First-principles data

Task: estimate the LAK on r2SCAN geometries result for an O atom (bonded to 2 In and 2 Ga; 2.61 Å from the defect) at interstitial H (charge -1; as H on metal; nearest metals Ga at 1.8 Å, In at 1.9 Å, In at 2.7 Å, Ga at 2.9 Å and Ga at 3.4 Å) in amorphous indium-gallium oxide (1:2 In:Ga) (remark: such values missed their lab check; a learned potential made the glass; usually not the lowest form at this charge).
Answer: quadrupole coupling C_Q of ¹⁷O -1.97 MHz

Q: What does LAK on r2SCAN geometries give for an O atom (bonded to 1 In and 2 Ga; 2.69 Å from the defect) at interstitial H (charge -1; as a hydroxyl; nearest metals Zn at 2.5 Å, In at 2.7 Å, Ga at 2.8 Å, In at 2.8 Å and In at 3.0 Å) in a-InGaZnO (In:Ga:Zn = 1:3:2) (remark: such values missed their lab check; a learned potential made the glass; metals trap two of the electrons, and in HSE06 such forms are almost never as stable as charge +1; includes a lasting rearrangement of the glass)?
A: The quadrupole coupling C_Q of ¹⁷O is 3.86 MHz.

Task: estimate the LAK on r2SCAN geometries result for an O atom (bonded to 1 In, 1 Ga and 1 Zn; 2.51 Å from the defect) at interstitial H (charge +1; as a hydroxyl; nearest metals Zn at 2.3 Å, In at 2.5 Å, Zn at 2.6 Å, In at 2.6 Å and In at 2.8 Å) in a-InGaZnO (In:Ga:Zn = 2:2:1) (remark: such values missed their lab check; a learned potential made the glass).
Answer: quadrupole coupling C_Q of ¹⁷O 5.09 MHz

Task: estimate the r2SCAN meta-GGA result for an O atom (bonded to 3 In and 1 Zn; 3.41 Å from the defect) at an O vacancy holding two H (charge 0; as two H on metals; the missing O was bonded to 4 In; nearest metals In at 2.1 Å, In at 2.2 Å, In at 2.6 Å, In at 2.6 Å and In at 3.3 Å) in a-InGaZnO (In:Ga:Zn = 4:2:3) (remark: such values missed their lab check; a learned potential made the glass; the sign means little, as η is near 1).
Answer: quadrupole coupling C_Q of ¹⁷O 2.25 MHz and field-gradient asymmetry η 0.93

Q: What does r2SCAN meta-GGA give for an O atom (bonded to 3 In and 1 Ga at 1.86 to 2.45 Å) in a-InGaZnO<sub>4</sub> obtained at a quenching rate of 270 K ps⁻¹ (pristine structure from quench run 1) (remark: such values missed their lab check; a learned potential made the glass)?
A: The quadrupole coupling C_Q of ¹⁷O is 3.20 MHz and the field-gradient asymmetry η is 0.52.

Task: estimate the r2SCAN meta-GGA result for an O atom (bonded to 1 In, 1 Ga and 1 Zn; 2.91 Å from the defect) at an O vacancy (charge +2; the missing O was bonded to 2 In and 1 Zn; nearest metals In at 2.3 Å, In at 2.6 Å, Zn at 2.8 Å, Ga at 2.9 Å and Ga at 3.4 Å) in a-InGaZnO (In:Ga:Zn = 3:2:1) (remark: such values missed their lab check; a learned potential made the glass).
Answer: quadrupole coupling C_Q of ¹⁷O 4.85 MHz and field-gradient asymmetry η 0.11

Task: estimate the r2SCAN meta-GGA result for an O atom (bonded to 1 In, 2 Ga and 1 Zn at 1.90 to 2.11 Å) in amorphous In-Ga-Zn oxide (In:Ga:Zn = 3:1:2) (defect-free, quenched sample 2) (remark: such values missed their lab check; a learned potential made the glass).
Answer: quadrupole coupling C_Q of ¹⁷O 3.21 MHz and field-gradient asymmetry η 0.57

Q: What does HSE06 on r2SCAN geometries give for an O atom (bonded to 2 In and 1 Ga; 3.97 Å from the defect) at interstitial H (charge -1; as a hydroxyl; nearest metals Zn at 2.5 Å, Ga at 2.6 Å, In at 2.8 Å, In at 2.9 Å and In at 3.0 Å) in a-InGaZnO (In:Ga:Zn = 2:3:1) (remark: such values missed their lab check; a learned potential made the glass; metals trap two of the electrons, and in HSE06 such forms are almost never as stable as charge +1; includes a lasting rearrangement of the glass; the sign means little, as η is near 1)?
A: The quadrupole coupling C_Q of ¹⁷O is -3.89 MHz.

Q: What does r2SCAN meta-GGA give for an O atom (bonded to 2 In and 2 Zn at 1.93 to 2.25 Å) in amorphous indium-zinc oxide (1:3 In:Zn) (pristine structure from quench run 1) (remark: such values missed their lab check; a learned potential made the glass; the sign means little, as η is near 1)?
A: The quadrupole coupling C_Q of ¹⁷O is -2.06 MHz and the field-gradient asymmetry η is 0.96.

Q: What does LAK on r2SCAN geometries give for an O atom (bonded to 1 In, 1 Ga and 1 Zn at 1.83 to 1.99 Å) in a-InGaZnO (In:Ga:Zn = 5:1:3) (pristine structure from quench run 3) (remark: such values missed their lab check; a learned potential made the glass)?
A: The quadrupole coupling C_Q of ¹⁷O is 4.65 MHz.

Q: What does LAK on r2SCAN geometries give for an O atom (bonded to 2 In and 1 Ga; 2.86 Å from the defect) at an O vacancy (charge +2; the missing O was bonded to 3 In and 1 Ga; nearest metals In at 2.2 Å, In at 2.3 Å, In at 2.4 Å, Ga at 2.4 Å and In at 3.1 Å) in a-InGaZnO (In:Ga:Zn = 4:1:1) (remark: such values missed their lab check; a learned potential made the glass)?
A: The quadrupole coupling C_Q of ¹⁷O is 4.04 MHz.

Task: estimate the LAK on r2SCAN geometries result for an O atom (bonded to 1 In, 1 Ga and 2 Zn at 1.93 to 2.13 Å) in a-InGaZnO (In:Ga:Zn = 1:3:6) (pristine structure from quench run 3) (remark: such values missed their lab check; a learned potential made the glass).
Answer: quadrupole coupling C_Q of ¹⁷O 2.26 MHz

Task: estimate the LAK on r2SCAN geometries result for an O atom (bonded to 4 In; 3.07 Å from the defect) at interstitial H (charge +1; as a hydroxyl; nearest metals In at 2.6 Å, In at 2.6 Å, In at 2.6 Å, In at 3.1 Å and In at 3.5 Å) in am-In<sub>2</sub>O<sub>3</sub> (remark: such values missed their lab check; a learned potential made the glass).
Answer: quadrupole coupling C_Q of ¹⁷O -2.17 MHz

Q: What does HSE06 on r2SCAN geometries give for an O atom (bonded to 3 In at 2.10 to 2.17 Å) in amorphous indium-zinc oxide (5:1 In:Zn) (pristine structure from quench run 2) (remark: such values missed their lab check; a learned potential made the glass)?
A: The quadrupole coupling C_Q of ¹⁷O is 6.35 MHz.

Q: What does LAK on r2SCAN geometries give for an O atom (bonded to 2 Ga and 1 Zn at 1.84 to 2.06 Å) in a-InGaZnO (In:Ga:Zn = 1:4:1) (pristine structure from quench run 1) (remark: such values missed their lab check; a learned potential made the glass)?
A: The quadrupole coupling C_Q of ¹⁷O is 5.66 MHz.

Q: What does r2SCAN meta-GGA give for an O atom (bonded to 2 In and 2 Ga; 3.90 Å from the defect) at an O vacancy holding one H (charge +1; as H on metal; the missing O was bonded to 3 In; nearest metals In at 2.0 Å, In at 2.2 Å, In at 2.5 Å, Ga at 3.4 Å and In at 3.4 Å) in amorphous indium-gallium oxide (1:1 In:Ga) (remark: such values missed their lab check; a learned potential made the glass)?
A: The quadrupole coupling C_Q of ¹⁷O is -2.96 MHz and the field-gradient asymmetry η is 0.85.

Q: What does HSE06 on r2SCAN geometries give for an O atom (bonded to 2 In and 1 Zn; to 2 In, 1 Ga and 1 Zn without the defect; 2.85 Å from the defect) at an O vacancy (charge +2; the missing O was bonded to 4 In; nearest metals In at 2.1 Å, In at 2.5 Å, In at 2.6 Å, In at 2.7 Å and Zn at 3.6 Å) in a-InGaZnO (In:Ga:Zn = 2:1:1) (remark: such values missed their lab check; a learned potential made the glass)?
A: The quadrupole coupling C_Q of ¹⁷O is 3.33 MHz.

Task: estimate the HSE06 on r2SCAN geometries result for an O atom (bonded to 3 In at 2.01 to 2.15 Å) in a-InGaZnO (In:Ga:Zn = 2:1:2) (pristine structure from quench run 4) (remark: such values missed their lab check; a learned potential made the glass).
Answer: quadrupole coupling C_Q of ¹⁷O 4.93 MHz

Task: estimate the LAK on r2SCAN geometries result for an O atom (bonded to 4 Zn at 1.90 to 2.05 Å) in a-InGaZnO (In:Ga:Zn = 1:1:2) (pristine structure from quench run 5) (remark: such values missed their lab check; a learned potential made the glass).
Answer: quadrupole coupling C_Q of ¹⁷O -0.78 MHz

Q: What does r2SCAN meta-GGA give for an O atom (bonded to 3 In and 1 Zn; 2.82 Å from the defect) at an O vacancy holding two H (charge +2; as one H on metal and a hydroxyl; the missing O was bonded to 2 In and 2 Zn; nearest metals In at 2.0 Å, Zn at 2.2 Å, In at 2.4 Å, Zn at 2.7 Å and Zn at 3.1 Å) in a-InGaZnO (In:Ga:Zn = 3:1:1) (remark: such values missed their lab check; a learned potential made the glass)?
A: The quadrupole coupling C_Q of ¹⁷O is 2.50 MHz and the field-gradient asymmetry η is 0.64.

Q: What does r2SCAN with semicore states give for an O atom (bonded to 2 Ga and 1 Zn at 1.84 to 1.98 Å) in amorphous In-Ga-Zn oxide (In:Ga:Zn = 1:2:1) (defect-free, quenched sample 3) (remark: such values missed their lab check; a learned potential made the glass)?
A: The quadrupole coupling C_Q of ¹⁷O is 5.05 MHz.

Task: estimate the LAK on r2SCAN geometries result for an O atom (bonded to 3 In at 2.10 to 2.12 Å) in a-InGaZnO (In:Ga:Zn = 10:1:1) (pristine structure from quench run 4) (remark: such values missed their lab check; a learned potential made the glass).
Answer: quadrupole coupling C_Q of ¹⁷O 4.45 MHz

Task: estimate the HSE06 on r2SCAN geometries result for an O atom (bonded to 1 In, 1 Ga and 1 Zn; to 1 In, 1 Ga and 2 Zn without the defect; 3.53 Å from the defect) at interstitial H (charge +1; as a hydroxyl; nearest metals Ga at 2.5 Å, Zn at 2.5 Å, Zn at 2.5 Å, Zn at 2.6 Å and Zn at 2.9 Å) in a-InGaZnO (In:Ga:Zn = 1:1:4) (remark: such values missed their lab check; a learned potential made the glass; the sign means little, as η is near 1).
Answer: quadrupole coupling C_Q of ¹⁷O 3.12 MHz

Task: estimate the HSE06 on r2SCAN geometries result for an O atom (of a hydroxyl; neighbours In at 2.16 Å (which has 6 O), In at 2.18 Å (5 O); H at 0.986 Å; 0.99 Å from the defect) at interstitial H (charge -1; as a hydroxyl; nearest metals In at 2.6 Å, In at 2.6 Å, Zn at 2.7 Å, In at 2.7 Å and In at 2.9 Å) in amorphous indium-zinc oxide (1:1 In:Zn) (remark: such values missed their lab check; a learned potential made the glass; it may ionize in a larger cell; metals trap two of the electrons, and in HSE06 such forms are almost never as stable as charge +1).
Answer: quadrupole coupling C_Q of ¹⁷O 7.23 MHz and field-gradient asymmetry η 0.42

Q: What does r2SCAN meta-GGA give for an O atom (bonded to 1 Ga and 2 Zn; to 1 Ga and 3 Zn without the defect; 2.98 Å from the defect) at interstitial H (charge -1; as a hydroxyl; nearest metals Zn at 2.4 Å, Zn at 2.5 Å, Zn at 2.6 Å, Zn at 2.8 Å and Ga at 2.8 Å) in amorphous gallium-zinc oxide (2:1 Ga:Zn) (remark: such values missed their lab check; a learned potential made the glass; metals trap two of the electrons, and in HSE06 such forms are almost never as stable as charge +1; includes a lasting rearrangement of the glass)?
A: The quadrupole coupling C_Q of ¹⁷O is 4.79 MHz and the field-gradient asymmetry η is 0.55.

Q: What does r2SCAN meta-GGA give for an O atom (bonded to 1 In and 3 Zn at 1.94 to 2.19 Å) in amorphous indium-zinc oxide (1:5 In:Zn) (pristine structure from quench run 2) (remark: such values missed their lab check; a learned potential made the glass)?
A: The quadrupole coupling C_Q of ¹⁷O is -3.21 MHz and the field-gradient asymmetry η is 0.84.

Task: estimate the r2SCAN meta-GGA result for an O atom (bonded to 1 Ga and 2 Zn; 3.70 Å from the defect) at interstitial H (charge -1; as H on metal; nearest metals Zn at 1.7 Å, Zn at 1.8 Å, Ga at 2.5 Å, Zn at 3.1 Å and Ga at 3.3 Å) in amorphous gallium-zinc oxide (1:1 Ga:Zn) (remark: such values missed their lab check; a learned potential made the glass; usually not the lowest form at this charge).
Answer: quadrupole coupling C_Q of ¹⁷O 3.75 MHz and field-gradient asymmetry η 0.69

Task: estimate the HSE06 on r2SCAN geometries result for an O atom (bonded to 3 Ga; 2.88 Å from the defect) at interstitial H (charge -1; as H on metal; nearest metals Ga at 1.5 Å, Ga at 3.0 Å, Ga at 3.1 Å, Ga at 3.1 Å and Ga at 3.2 Å) in am-Ga<sub>2</sub>O<sub>3</sub> (remark: such values missed their lab check; a learned potential made the glass; usually not the lowest form at this charge).
Answer: quadrupole coupling C_Q of ¹⁷O 6.80 MHz